cubic gallium arsenide, Ga–vacancy defect pair (Ga_{As}–V_{As}), charge +2, spin 1/2, about Cs symmetry, nucleus: As with 4 Ga at 2.44 to 2.47 Å, 3.99 Å from the atom with the most spin, mean of 2 alike by HSE06 hybrid DFT (remark: probably depends on the cell's size; the isotropic part lacks core polarization; in a test radical the isotropic part was over 25% off the all-electron value) -> ⁷⁵As A-tensor principal value closest to zero 17.7 MHz, intermediate-magnitude principal value of the ⁷⁵As hyperfine tensor 20.1 MHz, largest-magnitude principal value of the ⁷⁵As hyperfine tensor 99.0 MHz